{"compound": "aqueous conversion of [Fe(C3H4N2)(OH)(H2O)4]⁺ (octahedral, quintet, ligand bound by 1 ring N, protonated at ring N) to [Fe(C3H4N2)(OH)(H2O)3]⁺ (trigonal bipyramidal, quintet, ligand bound by 1 ring N, protonated at ring N)", "system": "balanced by liquid water; ligand, in any protonation state: pyrazole", "method": "r2SCAN-D4/SMD//B3LYP-D4 with no outer waters", "remark": "not checked against measurements", "standard Gibbs energy difference (products − reactants) at 25 °C [kJ/mol]": 5.5}